{"formula": "(31-41) TB in WC-type TaN", "xc": "r²SCAN", "remark": "not checked against measurements", "work of separation to the crystal's plain, relaxed faces [J/m²]": 3.37, "work of cleaving the perfect crystal on the boundary's planes [J/m²]": 6.56}
{"formula": "Σ49 (853)[-111] symmetric tilt grain boundary in bcc Ta", "xc": "r²SCAN", "remark": "not checked against measurements", "work of separation to the crystal's plain, relaxed faces [J/m²]": 4.62, "work of cleaving the perfect crystal on the boundary's planes [J/m²]": 5.72}
{"formula": "(21-31) TB in AlB2-type TiB2", "xc": "r²SCAN", "remark": "not checked against measurements", "work of separation to the crystal's plain, relaxed faces [J/m²]": 5.10, "work of cleaving the perfect crystal on the boundary's planes [J/m²]": 8.04}
{"formula": "fcc Cu Σ33(225)/[1-10] symmetric tilt boundary", "xc": "r²SCAN", "remark": "not checked against measurements; may depend on the cell's size", "work of separation to the crystal's plain, relaxed faces [J/m²]": 3.08}
{"formula": "Σ65 (11 3 0)[001] symmetric tilt grain boundary in bcc W", "xc": "r²SCAN", "remark": "not checked against measurements", "work of separation to the crystal's plain, relaxed faces [J/m²]": 5.54, "work of cleaving the perfect crystal on the boundary's planes [J/m²]": 8.28}
{"formula": "the Σ99 (771)[1-10] symmetric tilt grain boundary in diamond-cubic C", "xc": "r²SCAN", "remark": "not checked against measurements; a lower structure may exist", "work of separation to the crystal's plain, relaxed faces [J/m²]": 7.82}
{"formula": "Σ17 (410)/[001] symmetric tilt GB in a bcc Nb bicrystal", "xc": "r²SCAN", "remark": "not checked against measurements; may depend on the cell's size", "work of separation to the crystal's plain, relaxed faces [J/m²]": 3.73}
{"formula": "the (22-41)[1-100] symmetric tilt grain boundary in hcp Ti", "xc": "r²SCAN", "remark": "not checked against measurements; r2SCAN puts another bulk phase lower; may depend on the cell's size", "work of separation to the crystal's plain, relaxed faces [J/m²]": 3.44}
{"formula": "the (10-14)[1-210] symmetric tilt grain boundary in hcp Zr", "xc": "r²SCAN", "remark": "not checked against measurements; r2SCAN puts another bulk phase lower; may depend on the cell's size; the boundary is a wide layer", "work of separation to the crystal's plain, relaxed faces [J/m²]": 3.06}
{"formula": "(11-25) TB in WC-type MoP", "xc": "r²SCAN", "remark": "not checked against measurements", "work of separation to the crystal's plain, relaxed faces [J/m²]": 3.30, "work of cleaving the perfect crystal on the boundary's planes [J/m²]": 5.39}
{"formula": "Σ19 (32-50) twin boundary in WC-type WC", "xc": "r²SCAN", "remark": "not checked against measurements", "work of separation to the crystal's plain, relaxed faces [J/m²]": 4.51, "work of cleaving the perfect crystal on the boundary's planes [J/m²]": 8.20}
{"formula": "the (112) twin boundary in β-Ga2O3", "xc": "r²SCAN", "remark": "not checked against measurements", "work of separation to the crystal's plain, relaxed faces [J/m²]": 2.04, "work of cleaving the perfect crystal on the boundary's planes [J/m²]": 3.44}
{"formula": "Σ7 (111) twist grain boundary in rock-salt TiN", "xc": "r²SCAN", "remark": "not checked against measurements", "work of separation to the crystal's plain, relaxed faces [J/m²]": 5.37, "work of cleaving the perfect crystal on the boundary's planes [J/m²]": 7.12}
{"formula": "Σ13 (320)[001] symmetric tilt grain boundary in rutile SnO2", "xc": "r²SCAN", "remark": "not checked against measurements; may depend on the cell's size", "work of separation to the crystal's plain, relaxed faces [J/m²]": 2.03}
{"formula": "(210) twin boundary of monoclinic ZrO2", "xc": "r²SCAN", "remark": "not checked against measurements", "work of separation to the crystal's plain, relaxed faces [J/m²]": 1.87, "work of cleaving the perfect crystal on the boundary's planes [J/m²]": 3.53}
{"formula": "Re (hcp) bicrystal with a (10-14) symmetric tilt boundary, rotation axis [1-210]", "xc": "r²SCAN", "remark": "not checked against measurements", "work of separation to the crystal's plain, relaxed faces [J/m²]": 5.57, "work of cleaving the perfect crystal on the boundary's planes [J/m²]": 6.96}
{"formula": "fcc Al Σ33(441)/[1-10] symmetric tilt boundary", "xc": "r²SCAN", "remark": "not checked against measurements", "work of separation to the crystal's plain, relaxed faces [J/m²]": 1.62, "work of cleaving the perfect crystal on the boundary's planes [J/m²]": 2.21}
{"formula": "(111)/[1-10] symmetric tilt GB of rutile TiO2", "xc": "r²SCAN", "remark": "not checked against measurements; may depend on the cell's size", "work of separation to the crystal's plain, relaxed faces [J/m²]": 2.74}
{"formula": "asymmetric Σ9[1-10](11 11 -1)/(-1-11) tilt GB of an fcc Ir bicrystal", "xc": "r²SCAN", "remark": "not checked against measurements", "work of separation to the crystal's plain, relaxed faces [J/m²]": 4.16, "work of cleaving the perfect crystal on the boundary's planes [J/m²]": 5.66}
{"formula": "Σ35 (513)[11-2] symmetric tilt grain boundary in rock-salt ZrN", "xc": "r²SCAN", "remark": "not checked against measurements", "work of separation to the crystal's plain, relaxed faces [J/m²]": 2.70, "work of cleaving the perfect crystal on the boundary's planes [J/m²]": 4.94}
{"formula": "the Σ3 (11-1)/(-1-15)[1-10] asymmetric tilt grain boundary in diamond-cubic Si", "xc": "r²SCAN", "remark": "not checked against measurements; a lower structure may exist", "work of separation to the crystal's plain, relaxed faces [J/m²]": 2.68}
{"formula": "Σ19 (32-50)[0001] symmetric tilt grain boundary in hcp Hf", "xc": "r²SCAN", "remark": "not checked against measurements; may depend on the cell's size", "work of separation to the crystal's plain, relaxed faces [J/m²]": 3.44}
{"formula": "Σ21 (4-21)[11-2] symmetric tilt grain boundary in diamond-cubic Ge", "xc": "r²SCAN", "remark": "not checked against measurements", "work of separation to the crystal's plain, relaxed faces [J/m²]": 1.68, "work of cleaving the perfect crystal on the boundary's planes [J/m²]": 2.34}
{"formula": "Σ57 (227)[1-10] symmetric tilt grain boundary in fcc Rh", "xc": "r²SCAN", "remark": "not checked against measurements", "work of separation to the crystal's plain, relaxed faces [J/m²]": 4.25, "work of cleaving the perfect crystal on the boundary's planes [J/m²]": 5.43}